Computed values

compound & case & method & remark & result \\
\hline
bare TiN(100) & bis(acetylacetonato)dioxomolybdenum adsorbed, 1.78 nm² cell & optB88-vdW//r²SCAN+rVV10 & not checked against measurements; crowded by its periodic images; the adsorbed molecule has a nearly broken bond & molecular ΔE_ads (negative for binding) -5.05 eV \\
a-HfO2 with a surface OH coverage of 6.7 per nm² & reaction C2H5S2* → C2H4S + S* + H* at a full inhibitor layer of 1,2-ethanedithiol (bound by ethanedithiol + OH* → C2H5S2* + H2O; 3.3 per nm²), 1.19 nm² of surface per supercell & HSE06-D3(BJ)//r²SCAN+rVV10 & r2SCAN+rVV10 missed its lab check on layers' densities and losses; one patch of a glass that a learned potential made & kinetic barrier 2.30 eV; ΔEr (products adsorbed on the surface) 0.97 eV; reaction energy including product desorption 1.86 eV; desorption energy E_des of the gas-phase product 0.89 eV \\